DFT results

Q: What does MVS give for orthorhombic LaRu₂RhB₂ [Cmmm] (cell parameters taken from YRu₂RhB₂)?
A: The calculated electronic band gap is 0.0 eV.

Task: estimate the r2SCAN+D3(BJ)-ATM result for monoclinic AgAlSO₅ [C2/c].
Answer: effective mass of electrons 0.46 m₀

Task: estimate the hybrid DFT (HSE06) result for orthorhombic ordered Cd₀.₄Hg₀.₆S₀.₆Se₀.₄ [Imm2] (-1.2% (001) biaxial strain).
Answer: calculated smallest direct gap 0.706 eV, ΔE vs. the undeformed cell 1.192 meV/atom and ⟨σ∥⟩ (tension positive) -0.589 GPa

Task: estimate the MS1 result for tetragonal BeHg₄S₅ [I4̄].
Answer: mh* (harmonic average over directions) 0.214 m₀

Q: What does AM05 give for trigonal B₃P₂Sb [P3m1] (+0.75% (0001) biaxial strain)?
A: The ΔE vs. the undeformed cell is 1.618 meV/atom and the ⟨σ∥⟩ (tension positive) is 2.590 GPa.

Q: What does r2SCAN+D3(BJ)-ATM give for chalcopyrite CuGaSe₂ [I4̄2d]?
A: The formation energy from the elements is -0.6 eV per atom.
In experiments on CuGaSe2 (I-42d), the formation enthalpy is -316.6 kJ/mol.

Task: estimate the HISS result for trigonal VMoSi₄C₆ [P3m1].
Answer: average volume per atom 11 Å^3/atom

Q: What does DFT-PBEsol give for tetragonal CaAgGaAl₂ [I4mm]?
A: The resistivity ρ at 300 K is 13 micro-ohm cm.